Simulation summary

With PET-OMAD-S (machine-learned potential), we obtain for a neutral missing bismuth atom (VBi) (next to 2 Bi and 10 In) in In13Bi3 (space group Amm2, #38) (32-site supercell, μ_Bi at the Bi-rich limit) (remark: doubtful: it relaxed to a cell whose proportions differ from the given one's by over 8%) a formation energy of 0.4 eV.
Calculations on neutral hydrogen in an interstitial position (H_i) in Pd4Ge (space group Cmmm, #65) (30-site supercell, μ_Ge at the Ge-rich limit) with OFR2 (remark: doubtful: it includes the strain energy of another functional's geometry) yield a formation energy of -0.2 eV.
Calculations on a neutral missing germanium atom (VGe) (site 3 of 3) in Sn2Ge3Se2Te3 (space group R3m, #160) (40-atom cell, chemical potentials of the pure elements) with mBEEF (remark: doubtful: it includes the strain energy of another functional's geometry) yield a formation energy of -0.2 eV.
Calculations on neutral carbon in an interstitial position (C_i) in NbO-type MoN (24-site supercell, μ_Mo at the Mo-rich limit) with DFT-PBEsol yield a formation energy of 0.1 eV.
With DFT (r2SCAN), we obtain for a neutral missing titanium atom (VTi) in TiMo3 (space group Cmmm, #65) (36-site supercell, μ_Mo at the Mo-rich limit) a formation energy of 2.8 eV.
With DFT (LDA), we obtain for a neutral C vacancy (4-fold site) in WSiC2 (space group R3m) (28-atom cell, from the pure elements) (remark: doubtful: it includes the strain energy of another functional's geometry) a formation energy of 0.5 eV.
Calculations on a neutral Pt vacancy in MgPtAl (space group Pnma) (24-atom cell, from the pure elements) with PET-MAD-S 1.6 (machine-learned potential) yield a formation energy of 3.3 eV.
With DFT (r2SCAN), we obtain for a neutral lanthanum-on-potassium antisite defect (LaK) in KLaTi2O6 (space group Imm2, #44) (40-atom cell, chemical potentials of the pure elements) (remark: doubtful) a formation energy of -3.6 eV.
Calculations on a neutral H interstitial in Zr4AuSnC2 (space group P-6m2) (32-atom cell, from the pure elements) with DFT (r2SCAN) yield a formation energy of 0.3 eV.
With MACE-MPA-0 (machine-learned potential), we obtain for a neutral missing carbon atom (VC) (site 2 of 2) in K3ReC4N4O2 (space group P-1, #2) (28-atom cell, chemical potentials of the pure elements) a formation energy of 2.0 eV.
Calculations on a neutral Sb vacancy (site 2 of 3) in B6P2AsSb3 (space group P3m1) (48-atom cell, from the pure elements) with r2SCAN+rVV10 yield a formation energy of 4.5 eV.
Calculations on a neutral gallium-on-magnesium antisite defect (GaMg) in Ca2Mg3Ga (space group R-3m, #166) (24-atom cell, chemical potentials of the pure elements) with hybrid DFT (HSE06) (remark: doubtful: it includes the strain energy of another functional's geometry) yield a formation energy of -0.7 eV.
Calculations on a neutral Sc-on-Hf antisite in ScHf6N8 (space group Fm-3m) (30-atom cell, from the pure elements) with rev-vdW-DF2 (remark: doubtful: it includes the strain energy of another functional's geometry) yield a formation energy of -0.1 eV.
Calculations on a neutral Ge vacancy (site 2 of 3) in IrGe2 (space group C2/m) (36-atom cell, Ge-rich) with PET-OMAD-S (machine-learned potential) yield a formation energy of 1.7 eV.
Calculations on a neutral Sc vacancy (next to 4 Pt and 12 Zn) in Sc3Pt2Zn9 (space group C2/m) (28-atom cell, from the pure elements) with DFT (r2SCAN) yield a formation energy of 2.5 eV.
Calculations on a neutral missing potassium atom (VK) in K2LaRuO6 (space group Fm-3m, #225) (30-atom cell, chemical potentials of the pure elements) with DFT-PBEsol yield a formation energy of 3.7 eV.
With DFT (r2SCAN), we obtain for a neutral Se-on-Ga antisite in YGaSe2 (space group R-3m) (28-atom cell, from the pure elements) a formation energy of 2.5 eV.
Calculations on a neutral native gold interstitial (Au_i) in Au5Cu3Sn8 (space group P3m1, #156) (48-atom cell, chemical potentials of the pure elements) with DFT (r2SCAN) yield a formation energy of 0.4 eV.
With DFT-PBEsol, we obtain for a neutral missing titanium atom (VTi) (site 2 of 3) in Ti5In2 (space group C2/m, #12) (28-site supercell, μ_Ti at the Ti-rich limit) a formation energy of 2.1 eV.
Calculations on a neutral W-on-Hf antisite in HfWZn4 (space group F-43m) (24-atom cell, from the pure elements) with DFT-PBEsol yield a formation energy of 1.1 eV.
With DFT (r2SCAN), we obtain for a neutral missing palladium atom (VPd) (site 4 of 4) in La2ZrPd9 (space group P4/mmm, #123) (24-atom cell, chemical potentials of the pure elements) a formation energy of 1.8 eV.
With BEEF-vdW, we obtain for neutral copper in an interstitial position (Cu_i) in In6AlAs5Sb2 (space group P1, #1) (28-atom cell, chemical potentials of the pure elements) (remark: doubtful: it includes the strain energy of another functional's geometry) a formation energy of 1.6 eV.
Calculations on a neutral missing zinc atom (VZn) (site 2 of 3) in ordered Mg0.125Zn0.875O (space group I-42m, #121) (32-atom cell, chemical potentials of the pure elements) with DFT-PBEsol yield a formation energy of 5.6 eV.
With mBEEF, we obtain for a neutral W vacancy in NbWTe4 (space group P-3m1) (48-atom cell, from the pure elements) (remark: doubtful: it includes the strain energy of another functional's geometry) a formation energy of 2.5 eV.
With PET-OMAD-S (machine-learned potential), we obtain for a neutral missing copper atom (VCu) (site 3 of 3) in MgSc6Cu5 (space group Cmmm, #65) (36-atom cell, chemical potentials of the pure elements) a formation energy of 1.1 eV.
Calculations on a neutral gallium-on-scandium antisite defect (GaSc) in Sc2CoNiGa10 (space group P4/mmm, #123) (28-atom cell, chemical potentials of the pure elements) with r2SCAN+SOC yield a formation energy of 3.6 eV.
With DFT (r2SCAN), we obtain for a neutral native selenium interstitial (Se_i) in Cu6MnWSe8 (space group P-4m2, #115) (32-atom cell, chemical potentials of the pure elements) a formation energy of 1.3 eV.
With DFT-PBEsol, we obtain for a neutral Hf vacancy in HfZr2V2N5 (space group R-3m) (40-atom cell, from the pure elements) (remark: doubtful) a formation energy of 2.4 eV.
Calculations on a neutral missing nickel atom (VNi) in TiFeNiAl (space group F-43m, #216) (32-atom cell, chemical potentials of the pure elements) with PET-OMat-S (machine-learned potential) yield a formation energy of 1.6 eV.
Calculations on a neutral missing titanium atom (VTi) in La2Ti2O7 (space group C2/m, #12) (33-atom cell, chemical potentials of the pure elements) with DFT (r2SCAN) yield a formation energy of 13.8 eV.
Calculations on a neutral native copper interstitial (Cu_i) in BaCuAs (space group P63/mmc, #194) (24-atom cell, chemical potentials of the pure elements) with PET-MAD-S 1.6 (machine-learned potential) yield a formation energy of 2.0 eV.
With mBEEF, we obtain for a neutral palladium-on-niobium antisite defect (PdNb) (site 2 of 4) in Nb4IrPd3Si4 (space group Pm, #6) (24-atom cell, chemical potentials of the pure elements) (remark: doubtful: it includes the strain energy of another functional's geometry) a formation energy of 0.9 eV.